Simulation summary

## Sc4Zn3In (R-3m)
r2SCAN results
bulk modulus K: 80 GPa

## Zn2PI (I-42d)
Boltzmann equation in r²SCAN results
wave-like tunneling fraction of the lattice thermal conductivity at 300 K from the Boltzmann transport equation with r2SCAN: 17.08 %
anisotropy factor κ_lat(max)/κ_lat(min) at T = 300 K from the BTE with the r2SCAN meta-GGA: 1.07
worst-direction phonon thermal conductivity k_ph at 300 K (Boltzmann transport, r2SCAN): 1.07 W/m-K
average relative linewidth ⟨Γ/ω⟩ at 300 K from the r2SCAN phonon Boltzmann equation: 4.22 %
lattice thermal conductivity (κ_xx + κ_yy + κ_zz)/3 at 300 K in r2SCAN: 1.09 W/m-K